First-principles data

Q: What does r2SCAN+rVV10 give for an isolated slab of 9 cation layers cleaved from bulk rutile TiO2 (P42/mnm) along the (001) plane (bare) (remark: not checked against measurements; these methods wrongly put other TiO2 phases below rutile)?
A: The energy with the rutile-structured bulk (P42/mnm) taken as zero is 534.2 meV per cation.